AlZnRhIr (F-43m, No. 216), (110) slab, 10.5 Å thick layer by r²SCAN → N(E) within ~0.2 eV of EF 0.360 states/eV per atom
Hf2TaMoSi2 (Pmc21) by SevenNet-l3i5 (machine-learned potential) → formation energy per atom -0.73 eV/atom
Hf2N2Se (P63/mmc, No. 194), (11-20) slab, 5.4 Å thick layer by MS-PBEl → ionisation energy 6.14 eV
Mg2SSe (Pmmn), (010) surface, 16.0 Å film by LDA (remark: doubtful: it includes the strain energy of another functional's geometry) → surface energy per unit area 0.59 J/m2
PtIrLa3 (C2/m, No. 12) by r²SCAN+SOC → N(E) within ~0.2 eV of EF 0.704 states/eV per atom
Au3Ni4 (I4/mmm, No. 139) by r²SCAN → net magnetic moment μ 0.39 μB/atom
Ti3Zr3Ge2P (P-62m, No. 189) by SOGGA11 → N(E) within ~0.4 eV of EF 0.508 states/eV per atom
Ga5Ni4Ru (P4/mmm, No. 123) by r²SCAN-L → N(E) within ~0.2 eV of EF 0.477 states/eV per atom
Re2Mo3S7Te3 (Cm, No. 8) by SOGGA (remark: doubtful: it includes the strain energy of another functional's geometry) → formation energy per atom -0.56 eV/atom
Mn3K2S4 (P2/c, No. 13), neutral H(i) defect, supercell of 36 atoms by HSE06 (remark: not the ground state) → calculated largest energy gap near the Fermi level 1.671 eV, calculated HOMO-LUMO gap 1.671 eV, total spin magnetic moment of the cell 59 μ_B, largest local magnetic moment (spin contribution) 4.469 μ_B
Ga2CuAsTe2 (I-4m2, No. 119), (100) slab, 10.4 Å thick layer by HSE06 → ionisation energy 4.42 eV
SnTi2 (P63/mmc, No. 194), Hf(Ti) defect (14-fold site), 1 in every 24 substituted by r²SCAN+SOC → N(E) within ~0.4 eV of EF 0.766 states/eV per atom
ZrSbSe (C2/m, No. 12) by v2-sregTM → N(E) within ~0.4 eV of EF 0.224 states/eV per atom
BaNi2Ge (R-3m), Fe substituting for Ni, 1 in 16 by PBEsol → N(E) within ~0.4 eV of EF 0.717 states/eV per atom, spin polarization near the Fermi level -4.56 %, total spin magnetic moment of the cell 2.119 μ_B, largest local magnetic moment (spin contribution) 2.096 μ_B
CdSrBaAs2 (Cmc21, No. 36) by r²SCAN+D3(BJ)-ATM → reciprocal of the direction-averaged inverse hole effective mass 0.292 m₀
Ti2Ni2Cu2InAl (P-4m2), neutral Ti vacancy (14-fold site), 32-atom cell, from the pure elements by r²SCAN → E_f 2.18 eV